Simulation summary

scalar-relativistic LDA predicts that the magnesium–lanthanum neutral-atom pair in isolation (lowest potential curve found, separated-atom asymptote set to zero) (remark: not checked against measurements) has an interaction potential at an internuclear distance of 0.6 Å of 720.4 eV, an interaction potential at an internuclear distance of 0.7 Å of 434.1 eV, an interaction potential at an internuclear distance of 0.8 Å of 267.3 eV, an interaction potential at an internuclear distance of 0.9 Å of 172.6 eV, an interaction potential at an internuclear distance of 1 Å of 117.7 eV and an interaction potential at an internuclear distance of 1.1 Å of 83.70 eV.
scalar-relativistic Hartree-Fock predicts that the boron–copper neutral-atom pair in isolation (lowest potential curve found, separated-atom asymptote set to zero) (remark: not checked against measurements) has an interaction potential at an internuclear distance of 0.8 Å of 53.72 eV, an interaction potential at an internuclear distance of 0.9 Å of 32.50 eV, an interaction potential at an internuclear distance of 1 Å of 20.42 eV, an interaction potential at an internuclear distance of 1.1 Å of 13.10 eV, an interaction potential at an internuclear distance of 1.2 Å of 8.425 eV and an interaction potential at an internuclear distance of 1.3 Å of 5.329 eV.
r²SCAN+rVV10 predicts that Ca-doped polar orthorhombic HfO2 (Pca2₁) with Ca on 3.12% of cation sites and charge-compensating vacancies on 1.56% of O sites ((001) thin film, in-plane biaxial strain +3%, one Hf31CaO63 quasirandom supercell, homogeneous ferroelectric switching along the Pbcm path in which O²⁻ penetrates the cation planes) (remark: this method missed its lab check; real films switch at far lower fields) has a theoretical intrinsic coercivity from the steepest slope of the polarization-reversal path, forward of 17.1 MV/cm and a backward intrinsic coercive field (maximum-slope estimate from the switching path) of 17.0 MV/cm.
transition-state theory on r²SCAN+rVV10 gives the reaction [C4H7O2]* + HfCp(NMe2)3 → NMe2* + [C4H7O2]Hf(C5H5)(NMe2)2* (HfCp(NMe2)3 = (cyclopentadienyl)tris(dimethylamido)hafnium) at a full inhibitor layer of butanoic acid (bound by nPrCOOH + OH* → C4H7O2* + H2O; 5.0 per nm²) on amorphous HfO2 surface with an OH density of 6.7 nm⁻² (supercell area 1.19 nm², p_gas = 10 Pa) (remark: not checked against measurements; from a constrained structure, not a true saddle; one patch of a glass that a learned potential made; the final products' energy is unknown; with estimated vibrations) a log10 of the site-normalized net reaction rate in s⁻¹ at 150 °C, with competing channels neglected of -46.5, a log10 of the site-normalized net reaction rate in s⁻¹ at 250 °C, with competing channels neglected of -39.0 and a log10 of the site-normalized net reaction rate in s⁻¹ at 350 °C, with competing channels neglected of -33.9.
r²SCAN+rVV10 predicts that one Na atom on free-standing monolayer 1T-ZrS2 with one S vacancy in the upper face (remark: this method missed its lab check) has a transition-state energy for penetration relative to the free atom of 0.76 eV, a formation energy of the pass-through transition state, referenced to bulk Na of 1.90 eV and a transition-state energy of through-layer migration, adatom on the pristine layer as reference of 3.38 eV.
DFT-r2SCAN predicts that V_O in a-In-Ga-Zn-O (In:Ga:Zn = 2:1:1) (O-Ga2Zn1 sites, averaged) (remark: a learned potential made the glass; not checked against measurements) has an energy offset from the mean O site, q = +2 of 0.05 eV.
r²SCAN+rVV10 gives one Fe atom on free-standing monolayer h-BN with a four-atom hole (one N and its three neighbours) (where it lands) (remark: this method missed its lab check) a vertical distance from the sheet midplane of 0.06 Å.
rev-vdW-DF2 predicts that the reaction CHNH* → CH* + NH* on Si-terminated PtSi(011) (axes b < a < c) (remark: not checked against measurements; the surface itself rearranges) has a ΔEr (each adsorbed species calculated separately) of 0.85 eV.
rev-vdW-DF2//r²SCAN+rVV10 gives the reaction Ni(py)2* + 2 Cl* → NiCl2(py)2(g) (py = pyridine) at the added Ni atom (originally bonded to 4 Cl) on NiCl2(10-14) with a single NiCl2 unit added (1.44 nm^2 surface supercell) (remark: not checked against measurements; a structure isn't fully relaxed; another spin state is close in energy) an E_des of the etch product of 1.74 eV.
RPBE//rev-vdW-DF2 predicts that the conversion of (acac)Al(N(CH3)2)2* to (acac)Al(N(CH3)2)* plus N(CH3)2* on IrAl(110) terminated by both Al and Ir atoms (acac: acetylacetonate) (remark: the reactant is unbound in this method, so this means little) has a reaction barrier measured from the adsorbed reactant of 0.69 eV.
r²SCAN+rVV10 gives the reaction Ga(CH3)3(g) → Ga(CH3)2* + CH3* (dissociative adsorption) at the two atoms of one dimer (bare Si and bare Si) on H-terminated Si(001)-(2×1) except at the reaction site (periodic surface cell, 2.36 nm²) a formed Ga-Si bond length in the final state (FS) of 2.40 Å and a formed C-Si bond length in the final state (FS) of 1.89 Å.
HSE06 on r²SCAN geometries predicts that an O atom (bonded to 2 Ga and 2 Zn at 1.91 to 2.05 Å) in In-Ga-Zn oxide (amorphous, 1:1:4 metal atomic ratio) (defect-free quenched configuration #2) (remark: such values missed their lab check; a learned potential made the glass; the sign means little, as η is near 1) has a nuclear quadrupole coupling constant C_Q of ¹⁷O of -2.31 MHz.
transition-state theory on optB88-vdW//r²SCAN+rVV10 gives the reaction [CH3O3S]* + Ru(EtCp)2 → EtCp* + [CH3O3S]Ru(EtCp)* (Ru(EtCp)2 = bis(ethylcyclopentadienyl)ruthenium) at a full inhibitor layer of methanesulfonic acid (bound by MeSO3H → CH3SO3* + ½ H2; 5.7 per nm²), less one molecule per cell, on clean Ru(0001) (supercell area 1.57 nm², p_gas = 10 Pa) (remark: not checked against measurements; from a constrained structure, not a true saddle; with estimated vibrations) a log10 of the first-order rate constant for reaction of the adsorbed species, in s⁻¹, at 250 °C of -51.7.
PBE0-D3(BJ)/SMD//B3LYP-D4 with no outer waters gives the aqueous conversion of [Ca(H2O)9]²⁺ (tricapped trigonal prismatic, singlet) to [Ca(H2O)8]²⁺ (square antiprismatic, singlet) (liquid water as the balancing species) (remark: not checked against measurements) a standard free energy change ΔG° at 25 °C of -20.8 kJ mol⁻¹.
B2GP-PLYP-D3(BJ)//ωB97X-D3(BJ) predicts that the gas-phase dissociative electron attachment e⁻ + GeMe3Et → GeMe2Et + CH3⁻ (remark: not checked against measurements) has a thermochemical threshold at 0 K of 3.44 eV.
r²SCAN+rVV10//rev-vdW-DF2 predicts that CH3CH2CH3 adsorbate on CoSi2(111), Si-terminated (remark: the same calculation in rev-vdW-DF2 missed its lab check on binding energies) has a free energy of adsorption with harmonic vibrational contributions at 200 °C and 10 Pa of 0.78 eV, a free energy of adsorption with harmonic vibrational contributions at 300 °C and 10 Pa of 0.99 eV and a free energy of adsorption with harmonic vibrational contributions at 400 °C and 10 Pa of 1.20 eV.
harmonic transition-state theory on optB88-vdW//rev-vdW-DF2 predicts that CH3NH2* → CH2NH2* + H* on W(110) (remark: the same calculation in rev-vdW-DF2 missed its lab check on barriers) has a log₁₀ of the forward rate constant kf (s⁻¹) at 200 °C of 5.2, a log₁₀ of the forward rate constant kf (s⁻¹) at 300 °C of 6.4, a log₁₀ of the forward rate constant kf (s⁻¹) at 400 °C of 7.2, a log10(k_rev/s⁻¹) at 300 °C, per site at unit coverages of 1.7 and a log10 of the fraction of gas-phase collisions with the surface that lead to reaction at 300 °C of 0.0.
r²SCAN+rVV10 predicts that wurtzite GaN with 16.7% B on the cation sublattice ((0001)-oriented film at 0% biaxial strain, single Ga40B8N48 special quasirandom structure, monodomain) (remark: this method missed its lab check; functionals disagree widely) has an effective piezoelectric coefficient d33,f of a clamped film along the film normal of -0.06 pm/V.
r²SCAN+rVV10 predicts that a free-standing (001) slab of polar orthorhombic (Pca21) ZrO2 with 6 cation layers (P ∥ c, 1×2 cell, 1 O²⁻ moved (P− face → P+ face) per 53 Å²) (remark: not checked against measurements; the k-mesh can miss a band edge) has an ionization potential of the positively poled surface of 6.91 eV, an ionization potential of the negatively polarized surface of 7.51 eV, a χ (P⁺ surface) of 3.54 eV, an E_vac − E_CBM at the negative polar face of 4.15 eV and a computed band gap Eg (counting any surface states) of 3.37 eV.
rev-vdW-DF2 predicts that HCO* ⟶ CO* + H* at the Al-terminated (110) facet of γ-phase TiAl (remark: not checked against measurements) has a ΔEr (each adsorbed species calculated separately) of -0.16 eV.
r²SCAN+rVV10 gives the reaction Ru(cymene)(chd) → Ru(cymene)* + chd (Ru(cymene)(chd) = (1,3-cyclohexadiene)(p-cymene)ruthenium) on amorphous Si3N4 with 4.3 NH2 and 4.3 NH per nm² (1.16 nm² cell) (remark: its edge-sharing tetrahedra may be unusually reactive; one patch of a glass that a learned potential made; the slab has a lower form) a final-state (FS) bond length of the new Ru–N bond of 2.32 Å.
B2GP-PLYP-D3(BJ)//ωB97X-D3(BJ) predicts that gaseous CaCl (name: calcium monochloride) (remark: not checked against measurements) has a vertical IE of 6.08 eV, an adiabatic ionisation potential (AIP) of 6.04 eV, a vertical electron affinity (VEA) of 1.09 eV, an adiabatic EA of 1.16 eV and a negative-ion vertical detachment energy of 1.17 eV.
PBE0-D3(BJ)/SMD//B3LYP-D4 gives HCl-induced Ti–N bond rupture in the oxidized titanium nitride surface model Ti(OH)3-NH2 under aqueous conditions (with 3 extra waters treated explicitly, 1 mol L⁻¹ preassembled etchant, metal first coordinates the incoming group) (remark: this method missed its lab check; includes the metal's uptake of water; the metal may hold too few waters) a relative free energy of the product complex (PC) at 25 °C, with the sum of the isolated reactants set to zero of -48.6 kJ mol⁻¹.
optB86b-vdW gives single-layer H-MoTe2 capped with an antiparallel MgCl2 monolayer in the AbA AcB arrangement (site letters run upward, cations lowercase and anions uppercase, layers constrained to equal in-plane lattice constants) (remark: not checked against measurements) a dipole potential step (upper vacuum relative to lower vacuum) of 107.8 mV.